Computed values

DFT-PBEsol predicts that CdAlPSe [R3m, no. 160] has a formation energy of -0.52 eV/atom. DFT-HSE06 predicts that NiSnGe [F-43m, no. 216] (remark: doubtful) has a density of states within about 0.4 eV of the Fermi level of 0.269 states/eV per atom. DFT-HSE06 gives B₂PSb [C2/m, no. 12] a computed band gap of 0.00 eV. DFT-r2SCAN predicts that TiPd₅Si₄ [P4/mmm, no. 123] (on the lattice of TiRu5Si4) has a net magnetic moment of 0.10 μB/atom. DFT-HSE06 gives Ag2HgSnS2TeSe [P1] a mean electron effective mass of 0.09 m_e. DFT-r2SCAN predicts that TaW₃ [Immm, no. 71] (+2% biaxial strain in the (001) plane, other dimensions held) (remark: without LO-TO splitting) has a highest zone-center phonon frequency of 200 cm-1. DFT-HSE06 predicts that AcRhH₆ [R-3m, no. 166] has a formation energy of -0.61 eV/atom. PET-OMAD-S (machine-learned potential) gives Cu₂In₃ [P-3m1, no. 164] a lowest optical phonon at the zone centre (negative if imaginary) of 61.96 cm⁻¹. DFT-r2SCAN gives CdSnF₆ [Fm-3m, no. 225] (on the lattice of CaSnF6) a mean distance to the nearest neighbour of 2.009 Å and a mean distance from the Cd site to its 6 nearest neighbours of 2.237 Å. GAM gives NaPrSe₂ [R-3m, no. 166] a volume of 30.0 Å³/atom. DFT (LDA) predicts that ScAuAg₂ [P4mm, no. 99] has a volume of 17.3 Å³/atom. DFT-PBEsol predicts that La₂FeAlO₆ [I4/m, no. 87] (-1.5% biaxial strain in the (001) plane) (remark: not the ground state) has a largest spin moment on one atom of 3.857 μB and a mean in-plane stress, positive in tension of -5.012 GPa. DFT (LDA) gives ordered In₀.₁₂₅Ga₀.₈₇₅P [R3m, no. 160] (remark: doubtful: it includes the strain energy of another functional's geometry) a formation energy of -0.36 eV/atom. HSE03 predicts that WVSi₄ [P4/nmm, no. 129] has a computed band gap of 0.00 eV. DFT-PBEsol predicts that GaB₂NAs₂ [P3m1, no. 156] (remark: without LO-TO splitting) has a highest zone-center phonon frequency of 908 cm-1. vdW-DF3-opt1 predicts that xenon(II) fluoride [I4/mmm, no. 139] (at 2 GPa) has a computed band gap of 2.14 eV. DFT (LDA) gives Cu₂PtAl₃ [Cmmm, no. 65] a volume of 13.2 Å³/atom. DFT (LDA) gives HfSn₂S₅Se [P3m1, no. 156] (on the lattice of HfTi2S5Se) a computed band gap of 0.00 eV. HSE06+D3(BJ) gives Bi₃SbP₄S₄ [P1, no. 1] (remark: doubtful: it includes the strain energy of another functional's geometry) an energy of mixing from SbPS and BiPS in the P1 structure of -1.821 meV/atom. DFT-HSE06 predicts that BeCdGeTe₄ [I-4, no. 82] has a density of 5.472 g/cm³, a mean distance to the nearest neighbour of 2.534 Å, a lattice constant a of 6.114 Å, a lattice constant c of 11.44 Å and a mean distance from the Cd site to its 4 nearest neighbours of 2.840 Å. rev-vdW-DF2 gives LaYRu₂Co₂B₄ [C222, no. 21] a volume of 13.8 Å³/atom. DFT-HSE06 predicts that WPt₄ [I4/m, no. 87] has a density of states within about 0.4 eV of the Fermi level of 0.587 states/eV per atom and a highest zone-centre vibration of the computed cell of 181.8 cm⁻¹. optB86b-vdW predicts that Ti₄CoIrAl₄ [P-1, no. 2] has a net magnetic moment of 0.07 μB/atom. DFT-HSE06 gives ordered Ba₀.₈Ca₀.₂Te [I4/mmm, no. 139] a computed band gap of 2.23 eV.